DFT results

Within DFT (LDA), Bi2VSbO8 in I-4 (remark: doubtful) is found to have an electron effective mass of 2.68 electron masses. Within DFT (PBEsol), the sodium calcium cobalt hydride NaCaCoH₆ in #216 is found to have an electron effective mass of 0.66 electron masses. CuK₄P₂S₈ in #2 was studied in DFT (r2SCAN) (remark: doubtful), where its electron effective mass equals 2.98 electron masses. Within PBEsol+U, HgSnTeSe in #8 (remark: doubtful: the gap is so narrow that the bands may be inverted) is found to have an electron effective mass of 0.31 electron masses. KYTe2 in P-3m1 was studied in SG4, where its electron effective mass equals 0.52 electron masses. Within DFT (PBEsol), the calcium zinc fluoride Ca₂ZnF₆ in #164 is found to have an electron effective mass of 0.53 electron masses. the magnesium lead sulfide MgPbS₂ in #12 was studied in DFT (r2SCAN), where its electron effective mass equals 0.32 electron masses. Within DFT (r2SCAN), CaBiSbTiO6 in R3 (remark: doubtful) is found to have an electron effective mass of 2.22 electron masses. Within DFT (r2SCAN), the cesium indium chloride CsInCl₂ in #166 is found to have an electron effective mass of 0.52 electron masses. ordered ZnS₀.₆Te₀.₄ in #44 was studied in BEEF-vdW, where its electron effective mass equals 0.12 electron masses. Sc₂Sr₃O₅Te in #123 was studied in DFT (PBEsol), where its electron effective mass equals 0.46 electron masses. Ti4Pt4Sn3Si in P-43m was studied in DFT (LDA), where its electron effective mass equals 0.66 electron masses. Within MS0, TiHfN₂S in #107 (remark: doubtful) is found to have an electron effective mass of 0.35 electron masses. KRb2TlCl6 in R-3 was studied in DFT (PBEsol), where its electron effective mass equals 0.81 electron masses. Within hybrid DFT (HSE06), AuCuAl2Se4 in I-4 is found to have an electron effective mass of 0.14 electron masses. ordered NaKS₀.₅Se₀.₅ in #99 was studied in DFT (r2SCAN), where its electron effective mass equals 0.30 electron masses. InYCO in #186 was studied in DFT (r2SCAN), where its electron effective mass equals 0.29 electron masses. Within r2SCAN+D3(BJ), GaBrI₂ in #8 is found to have an electron effective mass of 0.48 electron masses. Within revTPSS, ordered In₀.₂₅Ga₀.₂₅Al₀.₅P₀.₅Sb₀.₅ in #3 is found to have an electron effective mass of 0.12 electron masses. Within AK13, As₂OSe₂ in #12 (remark: doubtful) is found to have an electron effective mass of 0.39 electron masses. Within DFT (LDA), ordered Cd₂As₀.₅P₀.₅At in #82 is found to have an electron effective mass of 0.04 electron masses. LiCuAl2O4 in R-3m (1 + 1 superlattice) was studied in WC, where its electron effective mass equals 0.53 electron masses. Ba2HFBr2 in P-4m2 was studied in hybrid DFT (HSE06), where its electron effective mass equals 0.52 electron masses. CsKRb2Ag4Te4 in I4mm was studied in r2SCAN+D4, where its electron effective mass equals 0.19 electron masses.